DFT results

According to PET-OMat-S (machine-learned potential), AlIrHfMg [F-43m, no. 216] has a volume of 16.6 Å³/atom.
At the vdW-DF3-opt2 level, InSrCsBr₆ [P312, no. 149] shows a volume of 40.7 Å³/atom.